First-principles data

## rhombohedral Cr3AlNa4O8 in #166
r2SCAN+U results
magnetic moment: 0.00 μB per atom

## triclinic CrKAs2O7 in #2
hybrid DFT (HSE06) results
calculated least direct gap: 4.91 eV